DFT results

r2SCANh run on ordered In0.6Al0.4As (space group R3m), external pressure of 3 GPa finished: calculated band gap = 1.43 eV